Simulation summary

| Crystal | Case | Functional | Remark | Vertical level above valence band of monoclinic HfO2 (charge -2 to -1) [eV] | Relaxation energy after the vertical transition (charge -2 to -1) [eV] | Mass-weighted displacement ΔQ between the charge states (-1/-2) [amu^½ Å] |
|---|---|---|---|---|---|---|
| C on Hf's site near the interface of monoclinic HfO2(001) on amorphous SiO2 | 0.4 Å into the monoclinic HfO2 from interface 2, at a site bonded to 7 O | HSE06 | one site in one model; a metastable level; includes a wider rearrangement of the stack; its depth differs with its charge; this method missed its lab check; includes rebonding | 1.36 | 2.20 | 13.2 |